DFT results

According to r2SCAN, Cd4STe3 [I-42m] has a hole effective mass (harmonic mean over directions) of 0.301 m0 and a max. Γ phonon freq. (computed cell) of 250.2 cm⁻¹.
According to r²SCAN+D3(BJ), Zn5Cu4 [I4/mmm] (at p = 4 GPa) has a D(E) averaged from about 0.2 eV below to about 0.2 eV above EF of 0.197 states/eV per atom.
At the LDA level, Mo3S5Se [R3] (with the lattice vectors of Zr3S5Se) shows a calculated electronic band gap of 0.23 eV.
At the r²SCAN+rVV10 level, AuTlI2Br2 [C2/c] shows a D_calc of 6.314 g cm⁻³, a ⟨dNN⟩ of 2.686 Å, a unit-cell edge length a of 9.506 Å, a lattice parameter b of 13.47 Å, a unit-cell edge length c of 7.829 Å and a conventional unit cell angle β of 121.3 °.
According to SevenNet-l3i5 (machine-learned potential), Nb2Ru3Al [Cmmm] (remark: doubtful: it relaxed to a cell whose proportions differ from the given one's by over 8%) has a V/N of 15.3 Å³/atom.
According to r²SCAN+rVV10, Ta3Ni [P4/mmm] has a D(E) averaged from about 0.2 eV below to about 0.2 eV above EF of 0.935 states/eV per atom and an avg. Fermi velocity vF of 3.936 10⁵ m/s.
At the r²SCAN+SOC level, CaPtGe [P63/mmc] shows a D(E) averaged from about 0.2 eV below to about 0.2 eV above EF of 0.538 states/eV per atom.
At the PBEsol level, RbLiMgS2 [I-4m2] shows an elastic stiffness c13 of 13.26 GPa, an elastic stiffness c33 of 42.85 GPa, an elastic stiffness c44 of 8.55 GPa, a ν (Hill average) of 0.261, a longitudinal sound speed in the polycrystalline material of 4.269 km/s and a transverse elastic wave velocity in the polycrystal of 2.427 km/s.
According to PET-MAD-S 1.6 (machine-learned potential), Zr2MoAu [P4/mmm] (remark: without LO-TO splitting) has a maximum zone-center phonon frequency (no LO-TO splitting) of 222 cm⁻¹.
According to PET-MAD-S 1.6 (machine-learned potential), LaCuP [I41md] has a lowest optical phonon frequency at Γ (imaginary shown as negative) of 89.98 cm⁻¹.
At the r2SCAN level, Cu2CoIrS4 [Pm] shows an average distance between Co and its 6 nearest neighbours of 2.286 Å.
According to LDA, 1T-VS2 (ε = +2.4% along [11-20], all other strain components zero) has a net spin moment of 0.00 Bohr magnetons per atom.
According to DD-r²SCANH, KYS2 [P63/mmc] (with the lattice vectors of RbYS2) has a calculated Eg (direct) of 4.842 eV.
According to HSE06, BaLaSc2O6 [Fm-3m] has a ν (Hill average) of 0.293, a longitudinal sound speed in the polycrystalline material of 6.638 km/s, a transverse elastic wave velocity in the polycrystal of 3.594 km/s and a Debye characteristic temperature from elastic data of 497.6 K.
At the PET-OMat-S (machine-learned potential) level, Hf2WPd [P4/mmm] shows a V/N of 18.4 Å³/atom.
According to optPBE-vdW, BeCdSeTe [Pmm2] (+0.5% (100) biaxial strain) (remark: without LO-TO splitting) has a maximum zone-center phonon frequency (no LO-TO splitting) of 441 cm⁻¹.
At the PBEsol level, WAu2Ag [P4/mmm] shows a lowest optical phonon frequency at Γ (imaginary shown as negative) of 77.79 cm⁻¹.
At the PBEsol level, InGaTeS5 [P1] shows a unit-cell edge length a of 6.434 Å, a lattice parameter b of 6.585 Å, a unit-cell edge length c of 6.707 Å, a D_calc of 3.738 g cm⁻³ and a ⟨dNN⟩ of 2.311 Å.
According to LDA, GeSb2Te4 [R3m] has a V/N of 30.3 Å³/atom.
According to PBEsol, Fe5Ir [C2/m] has a K0 of 210 GPa.
According to LDA, InAlGa2S6 [Cm] has a V/N of 19.5 Å³/atom.
According to rSCAN, BaSrCa2Sb2O [I4mm] (-1.2% (001) biaxial strain) has an E(ε) − E(0) of 3.067 meV atom⁻¹ and a mean biaxial stress (tension positive) of -1.348 GPa.
According to LDA, Rb2LiBi [Cmcm] has a V/N of 37.6 Å³/atom.
According to revTPSS, Ti2CSi [P63/mmc] (remark: doubtful: it includes the strain energy of another functional's geometry) has a heat of formation of -0.92 eV atom⁻¹.